First-principles data

the aqueous half-reaction [RuO2F2(H2O)2] + 2 H⁺ + 2 e⁻ ⇌ [RuF2(OH)2(H2O)2] was studied in PBE0-D3(BJ)/SMD//B3LYP-D4 with 12 explicit outer waters (remark: the method's mean absolute error on like measurements is 0.19 V), where its standard half-cell reduction potential versus SHE equals 1.36 V. gaseous Ru(CO)3(PF3) (name: tricarbonyl(trifluorophosphine)ruthenium) was studied in ωB97X-D3(BJ), where its stockholder (Hirshfeld) charge on Ru equals 0.12 e, its minimum Hirshfeld fragment charge of one carbonyl ligand equals -0.08 e, its most positive stockholder (Hirshfeld) charge on a single carbon monoxide ligand equals -0.01 e and its q_Hirshfeld(PF3) equals -0.03 e. A gallium interstitial in α-gallium mononitride (charge +2, spin 1/2, about C3v symmetry, nucleus: N with 4 Ga at 1.94 to 1.95 Å, 4.91 Å from the atom with the most spin, mean of 3 alike) was studied in r2SCAN on HSE06 geometries (remark: in a test radical the isotropic part was over 25% off the all-electron value), where its ¹⁴N Fermi contact hyperfine constant equals 4.64 MHz and its ¹⁴N dipolar HFCC A_dip (A∥ = A_iso + 2A_dip) equals 0.45 MHz. In experiments on Ta2C (P-3m1), a = 3.1, c = 4.93 Å (hexagonal). Within r²SCAN, α-ditantalum carbide is found to have a cell length a of 3.110 Å and a c-axis length of 4.942 Å. CO* on Co/Si-terminated CoSi2(110) (1.21 nm² surface supercell) was studied in rev-vdW-DF2, where its Φ(θ = 9.9 nm⁻²) equals 6.52 eV, its mean Bader partial charge summed over each adsorbate, at 9.9 adsorbates per square nanometer equals -0.55 e, its Φ(θ = 10.7 nm⁻²) equals 6.42 eV and its mean Bader partial charge summed over each adsorbate, at 10.7 adsorbates per square nanometer equals -0.53 e. a-In-Ga-Zn-O (In:Ga:Zn = 3:2:1) containing an O_i defect (at a site where it rests at charge 0 as a peroxide ion, with O bonded to Ga at 1.89 Å, Ga at 2.06 Å, and O bonded to Ga at 2.08 Å, In at 2.15 Å, In at 2.34 Å) was studied in r²SCAN (remark: a learned potential made the glass; not checked against measurements, and a related check on crystals missed; a single hole may be bound too weakly; one site in one model), where its (0/−1) CTL below the CBM equals 0.51 eV, its (−1/−2) CTL below the CBM equals 0.45 eV, its (0/−1) CTL above the VBM equals 0.94 eV and its (−1/−2) CTL above the VBM equals 1.00 eV. the gas-phase dissociation Co(OMe) → Co + OCH3 was studied in B2GP-PLYP-D3(BJ)//ωB97X-D3(BJ) (remark: not checked against measurements; a ground state's spin is unsure), where its D_0 equals 2.58 eV. Within r2SCAN+rVV10//rev-vdW-DF2, the reaction Al(C2H5)* → Al* + C2H5* on Al-terminated θ-CuAl2(001) (remark: the same calculation in rev-vdW-DF2 missed its lab check) is found to have a forward barrier Ea,fwd, referenced to the adsorbed reactant of 0.43 eV. A C atom (bonded to 2 H and 2 C; C-C 1.52 Å) of intact adsorbed BuPO3H2 on dried amorphous SiO2, with strained, exposed Si and 1.4 free OH per nm² (coverage 0.69 per nm²) was studied in r2SCAN+rVV10 (remark: one small patch, and a learned potential made the glass; the surface is metastable, as it has a lower form; at best metastable, as a reacted form is lower), where its carbon–hydrogen bond length equals 1.10 Å and its perpendicular height above the outermost heavy atom of the adsorbate-free substrate equals 3.0 Å. Within transition-state theory on r2SCAN+rVV10, a single C adatom on bare TiN(100) (remark: this method missed its lab check on barriers) is found to have a jump rate per path along the easiest diffusion direction at 25 °C of 6.5e-14 s⁻¹, a jump rate per path along the easiest diffusion direction at 100 °C of 9.9e-09 s⁻¹, a jump rate per path along the easiest diffusion direction at 250 °C of 0.0082 s⁻¹ and a jump rate per path along the easiest diffusion direction at 400 °C of 16 s⁻¹. Within r2SCAN-D4//ωB97X-D3(BJ), the gas-phase electron-impact dissociative ionization e + Re(OH)2 → Re(OH)⁺ + OH + 2e (remark: not checked against measurements; includes a large, rough spin-orbit shift; a ground state's spin is unsure) is found to have a 0 K thermochemical threshold energy of 12.14 eV. Experiment gives Ti (phase not stated) a mean surface energy of 1.7 J/m² (high temperature, printed temperature unit doubtful). the (0001) titanium surface in P63/mmc, #194 (assuming the surface does not reconstruct) was studied in LDA on rescaled PBEsol geometries (remark: not checked against measurements), where its surface energy γ equals 2.24 J/m2. a (100) slab in vacuum with 8 cation layers cleaved from bulk rock-salt MgO (space group Fm-3m) (without adsorbed species) was studied in one-shot HSE06 on r2SCAN+rVV10 orbitals and geometries (remark: this method missed its lab check; the k-mesh can miss a band edge), where its ionization energy from the bulk VBM averaged over both surfaces equals 6.25 eV. Within harmonic transition-state theory on rev-vdW-DF2, the elementary step MoO(NH2)Cl3* → MoO(NH)Cl3* + H* on β-Mo2N(001) (Mo/N termination) (remark: this method missed its lab check on barriers) is found to have a log10 of the forward rate constant in s⁻¹ at 200 °C of -1.4, a log10 of the forward rate constant in s⁻¹ at 300 °C of 1.2, a log10 of the forward rate constant in s⁻¹ at 400 °C of 3.1 and a log10 of the site-normalized backward rate constant in s⁻¹ at unit coverages, 300 °C of 1.4. Within r2SCAN + Landauer transport, Al at the Σ3 (112)[1-10] symmetric tilt grain boundary (coherent twin) in bcc Mo (dopant on Mo site, 2.74 dopant atoms/nm²) (remark: this method missed its lab check on pure metals' clean boundaries; the solute hardly binds there; the solute's site lies off the boundary plane; may not be converged) is found to have a ΔRA relative to the clean boundary of 0.218 fΩ m², a RA of 0.878 fΩ m², an electron reflection coefficient R (mean) of 51.3 % and a specific Landauer conductance (per unit area) of 0.5841 ×10¹⁵ S/m². Within PBEsol, TiO2 in the rutile structure with Ti partially replaced by Sc and Ta (1 and 1, respectively, in 16 formula units) (lowest arrangement found, stress-free, space group Fmm2) (remark: not checked against measurements) is found to have a lowest zone-centre optical mode frequency (48-atom cell, LO–TO splitting neglected) of 29 cm^-1 and a frequency of the hardest optical Γ mode in the 48-atom cell with no LO-TO correction of 828 cm^-1. c-[C(C(CH2)2)CCHC(CH3)CHCH]* → c-[C(C(CH)(CH2))CCHC(CH3)CHCH]* + H* on Ru(10-15) was studied in optB88-vdW//rev-vdW-DF2 (remark: the same calculation in rev-vdW-DF2 missed its lab check), where its forward barrier Ea,fwd, referenced to the adsorbed reactant equals 0.47 eV. Ge on Si's site next to N on Si's site in diamond cubic Si in Fd-3m (charge 0, C3v symmetry, local vibrational mode: the only one, 2-fold degenerate) was studied in r²SCAN, where its harmonic ¹⁴N → ¹⁵N isotope shift for the defect N atom equals -17.2 cm^-1. An ordered monolayer of the thiol C4H10S (R-SH → RS* + ½ H2, R = butyl) on clean W(110) (2-molecule cell, 4.04 molecules/nm²) was studied in rev-vdW-DF2 (remark: this kind of calculation missed its lab check; such changes were mostly too negative), where its work function difference (coated minus uncoated) equals -2.17 eV. Within r2SCAN + Landauer transport, the (30-32)[1-210] symmetric tilt grain boundary of hcp Zr (remark: this method missed its lab check; a lower structure may exist; may depend on the cell's size) is found to have a RA of 2.21 fΩ m², an electron reflection coefficient R (mean) of 52.3 % and a specific Landauer conductance (per unit area) of 0.2369 ×10¹⁵ S/m². Within r2SCAN + T-matrix and Boltzmann transport, chromium at the indium position in bixbyite diindium trioxide in Ia-3, #206 (C2-symmetric In site, charge +1, 2 unpaired electrons, no free-carrier scattering) (remark: this method missed its lab check on dopants that give free carriers; the defect's scattering is probably a little low; leaves out scattering by the defect's spin or reorientation) is found to have a defect concentration nd that lowers κL by 10% at room temperature of 1.7e+20 cm⁻³. Within optB88-vdW//rev-vdW-DF2, the reaction Rh(acac)(CO)2* + O* → Rh(acac)(CO)* + CO2* on Rh(111) precovered with 5.1 O per nm² (1.57 nm² cell, acac: acetylacetonate) (remark: the same calculation in rev-vdW-DF2 missed its lab check on clean surfaces' barriers; the barrier may be too low, as DFT didn't follow the whole path; DFT didn't follow the whole path) is found to have an activation energy Ea (reference: reactants adsorbed separately) of 1.37 eV. Within rev-vdW-DF2, In in place of one Al atom in the top plane of the Al/Co-terminated CoAl(110) surface (remark: this method missed its lab check on pure metals) is found to have a substitution energy of In for Al (In referenced to gas-phase InH3 minus 3/2 H2, Al to solid Al) of -1.62 eV and a solute segregation energy (zero at the corresponding site 4.1 Å deep, negative where this site is more stable) of -1.68 eV. an O vacancy near the interface of amorphous ZrO2 on amorphous Al2O3 (1.8 Å into the amorphous ZrO2 from interface 1, total charge +1, reaction: H in the O vacancy → the vacancy + H on a nearby anion) was studied in HSE06 + transition-state theory with a kT/h prefactor (remark: one path at one site in one model; an end point may not be fully relaxed; the path dips below its start; not checked against measurements), where its log10 of the forward rate constant (s⁻¹) from the ZPE-corrected barrier at 125 °C equals -26.9 and its log10 of the forward rate constant (s⁻¹) from the ZPE-corrected barrier at 400 °C equals -10.4.